Calculated properties

rev-vdW-DF2 gives CCCCC on η2-CuAl(001), Al/Cu termination, axes chosen so that b < c < a a net Bader charge of the adsorbate of -3.03 e, a work function change upon adsorption at one adsorbate per 1.23 nm² of 0.61 eV and a highest harmonic vibrational frequency of the adsorbate of 1767 cm^-1.